Computed values

a shorted capacitor of wurtzite GaN (0001) between Nb-ended NbN(111) electrodes, 8 cation planes thick, rock-salt NbN strained to fit the film, single domain; LDA on r²SCAN+rVV10 geometries (remark: the same calculation in r2SCAN+rVV10 missed its lab check; an interface reacted; a band edge is near the Fermi level in r2SCAN+rVV10, so carriers may spill into the film; includes any change in the interface's bonding); change in electron Schottky barrier height on polarization reversal (P away from minus toward the electrode) 0.55 eV
isolated neutral Y–Zr diatomic system, lowest-energy state found, with respect to the isolated atoms; scalar-relativistic Hartree-Fock (remark: not checked against measurements); pair potential V(r) at r = 1.3 Å 60.57 eV; pair potential V(r) at r = 1.4 Å 40.60 eV; pair potential V(r) at r = 1.5 Å 27.28 eV; pair potential V(r) at r = 1.6 Å 18.24 eV; pair potential V(r) at r = 1.8 Å 8.199 eV; pair potential V(r) at r = 2 Å 3.624 eV
bare CoSi2(111), ending in a Si-Co-Si trilayer, O atom (bonded to H and C) of intact adsorbed acetic acid, coverage 0.91 per nm²; PBEsol ΔSCF on r²SCAN+rVV10 geometries (remark: not checked against measurements; at best metastable, as a reacted form is lower); binding-energy shift ΔEb of the O 1s photoemission peak after adding the work function of the surface without adsorbates, taking O attached to H and C in gas-phase AcOH as zero -1.56 eV
amorphous SiO2 with 4.1 OH per nm², reaction Mo(CO)6 → Mo(CO)5* + CO at a full inhibitor layer of HCOOH (bound by HCOOH + OH* → CHO2* + H2O; 4.1 per nm²), less one molecule per cell,, 1.45 nm² cell; rev-vdW-DF2//r²SCAN+rVV10 (remark: not checked against measurements; one patch of a glass that a learned potential made; the slab has a lower form); apparent activation energy relative to the separated reactants 1.15 eV; surface reaction barrier starting from the adsorbed state 1.74 eV; ΔETS, inhibited minus uninhibited surface, each at its best site 0.63 eV; energy change of reaction from isolated reactants to adsorbed products 0.97 eV; reaction energy between isolated reactants and isolated products 1.07 eV
reduced-density amorphous InGaZnO4 (ρ = 5.53 g cm⁻³), Zn atom (neighbours O at 1.89, 1.97 and 2.02 Å; H at 1.65 Å; nearest metal Ga at 3.16 Å; 1.65 Å from the defect) at interstitial H (charge -1; as H on metal; nearest metals Zn at 1.7 Å, In at 1.9 Å, Ga at 3.1 Å, Ga at 3.4 Å and Zn at 3.4 Å); DFT (r2SCAN) (remark: such values missed their lab check; a learned potential made the glass; usually not the lowest form at this charge); C_Q(⁶⁷Zn) 14.6 MHz; η (EFG) 0.72
amorphous indium-zinc oxide (1:1 In:Zn), Zn atom (bonded to 4 O; 3.95 Å from the defect) at an O vacancy holding one H (charge +1; as H on metal; the missing O was bonded to 3 In and 1 Zn; nearest metals In at 2.0 Å, In at 2.3 Å, In at 2.5 Å, Zn at 2.6 Å and Zn at 2.6 Å); DFT (r2SCAN) (remark: not checked against measurements; a learned potential made the glass; without the cell's charged background, about 0.2 eV higher per unit of positive charge; with the core hole its sign may differ); initial-state Zn 1s binding energy relative to the average for zinc in the defect-free film -0.21 eV; initial-state Zn 1s core-level binding energy shift relative to the same atom in the defect-free structure -0.11 eV
the gas-phase reaction Zr(MeCp)(NEt2)3 → Zr(MeCp)(NEt2)2 + NEt2; a collision-limit estimate on ωB97M-V//PBE0-D3(BJ) (remark: not checked against measurements); log10(k∞,max/s⁻¹) at 200 °C -16.6; log10(k∞,max/s⁻¹) at 300 °C -10.0; log10(k∞,max/s⁻¹) at 400 °C -5.5
a-HfO2 slab with 6.7 surface OH per nm², reaction [C4H10N]* + HfCl4 → Cl* + [C4H10N]HfCl3 at a full inhibitor layer of butylamine (bound by BuNH2 + OH* → C4H10N* + H2O; 4.2 per nm²), less one molecule per cell,, cell footprint 1.19 nm²; optB88-vdW//r²SCAN+rVV10 (remark: not checked against measurements; one patch of a glass that a learned potential made); reaction energy between isolated reactants and isolated products -0.11 eV
indium aluminum nitride InAl7N8 (space group Cm, No. 8), point defect K_Al, chemically ordered alloy, 2a site, 4 N neighbors, mean bond length 1.91 Å; r²SCAN with HSE06 band edges + a polaron self-interaction correction (remark: a lower state may be missing; such peaks were too low in GaN); luminescence peak if a centre of charge -1 captures an electron radiatively 1.52 eV
single Cu adatom on Co(0001) with 0.25 ML Ag substituted into the top layer; RPBE (remark: the added element's arrangement is assumed); nearest-neighbor Co distance at the lowest-energy site 2.46 Å; vertical adatom height in the most favourable adsorption site, referenced to the clean surface's outermost atom 1.16 Å; Bader charge in the most favourable adsorption site -0.02 e; magnitude of the adatom's Hirshfeld magnetic moment (spin only) at the lowest-energy site 0.06 μ_B
H_i defect in amorphous In-Ga oxide, cation ratio In:Ga = 1:2, S8 (180-atom structural model); HISS + transition-state theory with r²SCAN prefactors (remark: a learned potential made the glass; the activation energy is too high, to judge by measurements; the highest saddle's energy is only estimated); activation energy for defect diffusion (charge +1, 100–400 °C) 2.00 eV; log10 of the pre-exponential factor of the diffusion coefficient in cm²/s, q = +1, from 100 to 400 °C 0.0
surface step CHCHCCHO* + O* → CHCHCCO* + OH* on the (111) face of iridium; RPBE//rev-vdW-DF2; Ea relative to separately adsorbed reactants 1.97 eV